First-principles data

| crystal | space group | case | method | remark | result |
|---|---|---|---|---|---|
| In2Pt8As | No. 123 | DFT-r2SCAN optimised crystal structure | PBEsol + Boltzmann transport with a constant relaxation time | the same calculation in r2SCAN missed its lab check on Hall coefficients for a constant mean free path | ordinary R_H (B ∥ a, B → 0, 295 K) 5.59 ×10⁻¹⁰ m³/C; 295 K low-field ordinary Hall coefficient (B along c, electrons negative, holes positive) 10.1 ×10⁻¹⁰ m³/C; 295 K ordinary Hall coeff. (low field, avg. over directions, − for electrons, + for holes) 7.10 ×10⁻¹⁰ m³/C |
| Cu4Lu3Si4 | No. 71 | r2SCAN-relaxed structure, a < b < c | LAK + Boltzmann transport with a constant mean free path | the same calculation in r2SCAN missed its lab check; a component's sign depends on the scattering that is assumed; so anisotropic that a polycrystal's value can lie far from the mean | ordinary R_H (B ∥ a, B → 0, 295 K) 5.60 ×10⁻¹⁰ m³/C; low-field ordinary Hall constant at 295 K for a field applied along the b direction (positive if hole-like) 3.35 ×10⁻¹⁰ m³/C; 295 K low-field ordinary Hall coefficient (B along c, electrons negative, holes positive) 11.7 ×10⁻¹⁰ m³/C; 295 K ordinary Hall coeff. (low field, avg. over directions, − for electrons, + for holes) 6.87 ×10⁻¹⁰ m³/C |
| Zr2Sb | No. 139 | DFT-r2SCAN optimised crystal structure | HSE06 + Boltzmann transport with a constant relaxation time | the same calculation in r2SCAN missed its lab check on Hall coefficients for a constant mean free path; so anisotropic that a polycrystal's value can lie far from the mean | ordinary R_H (B ∥ a, B → 0, 295 K) 9.65 ×10⁻¹⁰ m³/C; 295 K low-field ordinary Hall coefficient (B along c, electrons negative, holes positive) 0.688 ×10⁻¹⁰ m³/C; 295 K ordinary Hall coeff. (low field, avg. over directions, − for electrons, + for holes) 6.66 ×10⁻¹⁰ m³/C |
| GaPdHf | No. 190 | DFT-r2SCAN optimised crystal structure | PBEsol + Boltzmann transport with a constant relaxation time | the same calculation in r2SCAN missed its lab check on Hall coefficients for a constant mean free path; so anisotropic that a polycrystal's value can lie far from the mean | ordinary R_H (B ∥ a, B → 0, 295 K) -13.6 ×10⁻¹⁰ m³/C; 295 K low-field ordinary Hall coefficient (B along c, electrons negative, holes positive) -7.72 ×10⁻¹⁰ m³/C; 295 K ordinary Hall coeff. (low field, avg. over directions, − for electrons, + for holes) -11.7 ×10⁻¹⁰ m³/C |
| Sc3As2 | No. 62 | after r2SCAN structural relaxation, unit cell with b < a < c | r2SCAN + Boltzmann transport with a constant relaxation time | this method missed its lab check on Hall coefficients for a constant mean free path; the mean Hall coefficient's sign depends on the scattering that is assumed; so anisotropic that a polycrystal's value can lie far from the mean | ordinary R_H (B ∥ a, B → 0, 295 K) -1.22 ×10⁻¹⁰ m³/C; low-field ordinary Hall constant at 295 K for a field applied along the b direction (positive if hole-like) 15.5 ×10⁻¹⁰ m³/C; 295 K low-field ordinary Hall coefficient (B along c, electrons negative, holes positive) -0.376 ×10⁻¹⁰ m³/C; 295 K ordinary Hall coeff. (low field, avg. over directions, − for electrons, + for holes) 4.63 ×10⁻¹⁰ m³/C |
| Ru4LaP12 | No. 204 | DFT-r2SCAN optimised crystal structure | r2SCAN + spin-orbit coupling + Boltzmann transport with a constant relaxation time | the same calculation in r2SCAN missed its lab check on Hall coefficients for a constant mean free path | ordinary R_H (295 K, B → 0) 3.72 ×10⁻¹⁰ m³/C |
| Heusler GaCu2Sc | No. 225 | DFT-r2SCAN optimised crystal structure | HSE06 + Boltzmann transport with a constant mean free path | the same calculation in r2SCAN missed its lab check | ordinary R_H (295 K, B → 0) 2.37 ×10⁻¹⁰ m³/C |
| GaZr2 | No. 140 | DFT-r2SCAN optimised crystal structure | PBEsol + Boltzmann transport with a constant mean free path | the same calculation in r2SCAN missed its lab check | ordinary R_H (B ∥ a, B → 0, 295 K) 1.46 ×10⁻¹⁰ m³/C; 295 K low-field ordinary Hall coefficient (B along c, electrons negative, holes positive) 3.78 ×10⁻¹⁰ m³/C; 295 K ordinary Hall coeff. (low field, avg. over directions, − for electrons, + for holes) 2.23 ×10⁻¹⁰ m³/C |
| Ni5LaP3 | No. 63 | DFT-r2SCAN optimised structure, a_0 < c_0 < b_0 | PBEsol + Boltzmann transport with a constant mean free path | the same calculation in r2SCAN missed its lab check | ordinary R_H (B ∥ a, B → 0, 295 K) 1.64 ×10⁻¹⁰ m³/C; low-field ordinary Hall constant at 295 K for a field applied along the b direction (positive if hole-like) 0.191 ×10⁻¹⁰ m³/C; 295 K low-field ordinary Hall coefficient (B along c, electrons negative, holes positive) 3.15 ×10⁻¹⁰ m³/C; 295 K ordinary Hall coeff. (low field, avg. over directions, − for electrons, + for holes) 1.66 ×10⁻¹⁰ m³/C |
| Sn2IrCa | No. 63 | DFT-r2SCAN optimised structure, a_0 < c_0 < b_0 | LAK + Boltzmann transport with a constant relaxation time | the same calculation in r2SCAN missed its lab check on Hall coefficients for a constant mean free path | ordinary R_H (B ∥ a, B → 0, 295 K) 5.66 ×10⁻¹⁰ m³/C; low-field ordinary Hall constant at 295 K for a field applied along the b direction (positive if hole-like) 4.92 ×10⁻¹⁰ m³/C; 295 K low-field ordinary Hall coefficient (B along c, electrons negative, holes positive) 3.15 ×10⁻¹⁰ m³/C; 295 K ordinary Hall coeff. (low field, avg. over directions, − for electrons, + for holes) 4.58 ×10⁻¹⁰ m³/C |
| α-hafnium metal | - | DFT-r2SCAN optimised crystal structure | HSE06 + Boltzmann transport with a constant mean free path | the same calculation in r2SCAN missed its lab check | ordinary R_H (B ∥ a, B → 0, 295 K) -2.38 ×10⁻¹⁰ m³/C; 295 K low-field ordinary Hall coefficient (B along c, electrons negative, holes positive) -0.321 ×10⁻¹⁰ m³/C; 295 K ordinary Hall coeff. (low field, avg. over directions, − for electrons, + for holes) -1.69 ×10⁻¹⁰ m³/C |
| Ga4Nb5 | No. 193 | DFT-r2SCAN optimised crystal structure | r2SCAN + spin-orbit coupling + Boltzmann transport with a constant mean free path | the same calculation in r2SCAN missed its lab check; the mean Hall coefficient's sign depends on the scattering that is assumed | ordinary R_H (B ∥ a, B → 0, 295 K) 5.96 ×10⁻¹⁰ m³/C; 295 K low-field ordinary Hall coefficient (B along c, electrons negative, holes positive) -6.33 ×10⁻¹⁰ m³/C; 295 K ordinary Hall coeff. (low field, avg. over directions, − for electrons, + for holes) 1.87 ×10⁻¹⁰ m³/C |